{"formula": "adsorbate-free Pd(111)", "case": "surface Pd atom (bonded to 9 Pd, and to Cl of the adsorbate; level with the adsorbate-free surface's top heavy atom; one of 3 alike) beside the adsorbed product of the step MoO2Cl2 → MoO2Cl* + Cl*, surface coverage 0.95 nm⁻²", "xc": "r2SCAN+rVV10", "remark": "the product may have lower forms", "shortest Pd–Pd bond length [angstrom]": 2.70, "d_max(Pd–Pd) [angstrom]": 2.87, "bond length between surface Pd and adsorbate Cl [angstrom]": 2.44}